According to r²SCAN+D3(BJ), zinc-blende gallium nitride (space group F$\bar{4}$3m) (remark: doubtful: it includes the strain energy of another functional's geometry) has an energy relative to the wurtzite structure of 8.73 meV/atom.